With optB88-vdW//rev-vdW-DF2, we obtain for the reaction Al(CH3)3* → Al(CH3)2* + CH3* on Al/Ni-terminated NiAl(110) precovered with 3.0 (EtCp) per nm² (supercell area of 1.64 nm²) (remark: the same calculation in rev-vdW-DF2 missed its lab check on clean surfaces' barriers; it may split as it lands; the saddle has no imaginary mode on a rigid slab; the layer rearranges into a higher form than its reference, and a lower one may exist; the top lies below the separated reactants or products) an activation barrier from the adsorbed reactant of 0.70 eV. With r2SCAN+rVV10//rev-vdW-DF2, we obtain for the reaction Rh(cyclo[CH2CHCHCHCHCH])(EtCp)* → Rh(EtCp)* + cyclo[CH2CHCHCHCHCH]* on Rh(100) (remark: the same calculation in rev-vdW-DF2 missed its lab check; an adsorbate's ring lies on the surface, and has nearly left its metal; the barrier may be far too high, as the path may not begin at the reactant's lowest pose) an activation barrier from the adsorbed reactant of 0.89 eV. Calculations on MoO₂I₂* → MoO₂I* + I* on Mo(321) precovered with 10.8 H/nm² (supercell area of 1.11 nm²) with RPBE//rev-vdW-DF2 (remark: the layer rearranges into a higher form than its reference, and a lower one may exist; it may split as it lands) yield an activation barrier from the adsorbed reactant of 0.03 eV. With optB88-vdW//rev-vdW-DF2, we obtain for the surface reaction CHNH₂(a) → NH₂(a) + CH(a) on (Sc,Si)-terminated ScSi(010) in the c < a < b axis convention (remark: the same calculation in rev-vdW-DF2 missed its lab check) an activation barrier from the adsorbed reactant of 0.53 eV.